second transition state in the aqueous oxidation of the Si-H bond of Si(SiH3)2F-H (a cluster model of silicon) by H2O2 with HCl, 3 further explicit waters, etchant at 1 mol/L, its parts already together, multistep oxidation; at this point: H-O forms, Si-H breaks and O-O breaks
functional: ωB97M-V/SMD//B3LYP-D4
Si-H Wiberg bond order (bond to the leaving group): 0.66
intrinsic atomic orbital charge on the central Si: 0.85 e
intrinsic atomic orbital charge on the leaving H: -0.09 e